{"compound": "Sr₂Cu₂Sn", "space_group": "Immm", "method": "DFT (r2SCAN)", "abs(CQ) for Cu [MHz]": 42.7, "highest zero-field quadrupole resonance frequency of the Cu nuclei [MHz]": 21.3, "Vzz(Sn) [×10²¹ V/m²]": 2.28, "EFG asymmetry parameter η at the Sn site": 0.31}
{"compound": "La₂Y₃Ag₃", "space_group": "Immm", "method": "DFT (r2SCAN)", "per-atom electron population of the occupied La(5d) states": 2.5, "centroid of the occupied La 5d PDOS (EF = 0) [eV]": -1.03, "per-atom electron population of the occupied La(4f) states": 0.1, "centroid of the occupied La 4f PDOS (EF = 0) [eV]": -0.69, "per-atom electron population of the occupied Y(4d) states": 2.0, "centroid of the occupied Y 4d PDOS (EF = 0) [eV]": -1.67}
{"compound": "TmAu₄", "space_group": "I4/m", "method": "DFT (r2SCAN)", "remark": "metallic, and in good metals electrons carry most of the heat", "B/G ratio": 3.78, "longitudinal speed of sound [km/s]": 3.25, "sound velocity vT (shear mode) [km/s]": 1.44, "vm [km/s]": 1.62, "Debye temp. [K]": 182, "κL,min [W m-1 K-1]": 0.49}
{"compound": "Rb3K5H8", "space_group": "R-3m", "method": "DFT (r2SCAN)", "Vzz(Rb) [×10²¹ V/m²]": 1.24, "EFG asymmetry parameter η at the Rb site": 0.95, "abs(CQ) for Rb [MHz]": 4.00, "highest zero-field quadrupole resonance frequency of the Rb nuclei [MHz]": 2.28}
{"compound": "Zr₂Ni", "space_group": "Pnma", "method": "DFT (r2SCAN)", "per-atom electron population of the occupied Zr(4d) states": 3.1, "centroid of the occupied Zr 4d PDOS (EF = 0) [eV]": -1.98, "per-atom electron population of the occupied Ni(3d) states": 8.7, "centroid of the occupied Ni 3d PDOS (EF = 0) [eV]": -2.62}
{"compound": "Ta2CSb2", "space_group": "R-3m", "method": "r2SCAN+rVV10", "remark": "elastically unstable", "stiffness matrix element C11 [GPa]": 185, "stiffness matrix element C12 [GPa]": 80.4, "stiffness matrix element C13 [GPa]": 18.4, "stiffness matrix element C33 [GPa]": 60.0, "stiffness matrix element C44 [GPa]": -1.5, "stiffness matrix element C14 [GPa]": -1.0}
{"compound": "LaMgRu", "space_group": "P6̄2m", "method": "DFT (r2SCAN)", "unscreened Drude ħω_p [eV]": 2.75, "lowest unscreened intraband plasma energy over electric-field directions [eV]": 2.31, "lowest plasmon excitation energy [eV]": 12.10, "plasmonic FOM (−Re ε/Im ε) at 633 nm": 0.24, "solar absorptance of an opaque sample [%]": 37, "daylight transmission at 10 nm thickness [%]": 18}
{"compound": "RbVSe2", "space_group": "Fddd", "method": "r2SCAN+rVV10", "electron effective mass m* [m₀]": 7.00}
{"compound": "W₃Rh₃Pt₂", "space_group": "Pmmm", "method": "DFT (r2SCAN)", "computed band-gap energy (incl. SOC) [eV]": 0.00}
{"compound": "MnNi₁₂Zn₃", "space_group": "P4/mmm", "method": "DFT (r2SCAN)", "log-log slope of magnetic moment versus volume": 1.10, "K [GPa]": 188}
{"compound": "La₅Al₂Ge₂", "space_group": "Cmce", "method": "DFT (r2SCAN)", "interband ε2 at 3 eV": 11, "interband ε2 at 5 eV": 8.0}
{"compound": "Cs₂TiSe₄", "space_group": "C2/m", "method": "hybrid DFT (HSE06)", "computed bandgap [eV]": 2.50}